With r2SCAN-D4//ωB97X-D3(BJ), we obtain for gas-phase HOCH2CH2OH fragmenting into HOCHCH2OH and atomic hydrogen (parent molecule: ethylene glycol) (remark: not checked against measurements) a bond dissociation energy at 0 K of 3.74 eV. With ωB97M-V//ωB97X-D3(BJ), we obtain for the gas-phase dissociative electron attachment e⁻ + Si(OMe)3(OtBu) → Si(OMe)3 + OtBu⁻ (remark: not checked against measurements) a thermochemical threshold Eth(0 K) of 3.71 eV.